Q: What does r²SCAN+rVV10 give for ZnGaAlTe4 (space group I-4)?
A: The compression modulus is 37 GPa.

Q: What does r2SCAN meta-GGA give for monoclinic calcium iridium zinc germanide (Ca2Ir2ZnGe3) (space group Cm)?
A: The compression modulus is 69 GPa.